First-principles data

* tetragonal In8Ga3AlAs12 (I-4, #82): HSE06 hybrid DFT calculated bandgap energy 0.7 eV
* ε-Bi2O3: HSE06 hybrid DFT calculated bandgap energy 3.3 eV [measured: Bi2O3 (α): band gap = 2.85 eV (indirect)]
* hexagonal NaBiNi2Te2 (P6_3/mmc, #194): r2SCAN meta-GGA calculated bandgap energy 0.0 eV
* β-MgCl2: HSE06 hybrid DFT calculated bandgap energy 7.0 eV [measured: MgCl2 (R-3m): band gap = 9.2 eV]
* Cd3TeI4 (I-4m2): HSE06 with spin-orbit coupling calculated bandgap energy 2.3 eV
* triclinic Ca3AuV12O32 (P1, #1): HSE06 hybrid DFT calculated bandgap energy 1.8 eV
* ZnSc11N12 (Cmmm): DFT (PBEsol) calculated bandgap energy 0.0 eV
* Cu2HgSiTe2Se2 (C2): HSE06 hybrid DFT calculated bandgap energy 0.8 eV
* rhombohedral CsNaO (R-3m, #166): HSE06 hybrid DFT calculated bandgap energy 2.6 eV
* tetragonal NaBaAgSiO4 (I-4, #82): r2SCAN meta-GGA calculated bandgap energy 2.3 eV
* orthorhombic AgInGeS4 (Pna2_1, #33): HSE06 hybrid DFT calculated bandgap energy 2.6 eV
* Pd3PtB2 (P21): r2SCAN meta-GGA calculated bandgap energy 0.0 eV
* Cs5Ac5Ta6Nb4O35 (P4): r2SCAN meta-GGA calculated bandgap energy 2.2 eV
* monoclinic GeSi19C20 (Pm, #6): HSE06 hybrid DFT calculated bandgap energy 3.1 eV
* Ga2Ge2O7 (P2/m): HSE06 hybrid DFT calculated bandgap energy 3.9 eV
* monoclinic Sr10As2Se7 (C2/m, #12): HSE06 hybrid DFT calculated bandgap energy 1.0 eV